amorphous InGaZnO4, In atom (bonded to 5 O; to 6 O without the defect; 2.36 Å from the defect) at an O vacancy holding two H (charge +2; as one H on metal and a hydroxyl; the missing O was bonded to 3 In and 1 Ga; nearest metals In at 2.1 Å, In at 2.2 Å, Ga at 2.3 Å, In at 2.4 Å and Ga at 3.4 Å)
functional: r2SCAN
remark: such values missed their lab check, which had only other elements; a learned potential made the glass
¹¹⁵In nuclear quadrupole coupling constant (C_Q): -120 MHz
EFG asymmetry parameter η: 0.28